r2SCAN+rVV10 run on BiSnCl5 in P-1 finished: crystal density = 4.59 g/cc, signed distance to the hull of all other phases (positive above) = 0 meV per atom, energy of cohesion = 3.02 eV atom⁻¹
r2SCAN run on zavaritskite (BiOF) in P4/nmm finished: formation energy from the elements = -1.92 eV atom⁻¹
r2SCAN run on cubic Co18Ni8Sn in Im-3m finished: atomic volume = 11.3 A^3/atom
r2SCAN+rVV10 run on triclinic BiGeRuO7 in P1 (remark: the magnetic order is undecided) finished: net magnetization = 0.05 μ_B/atom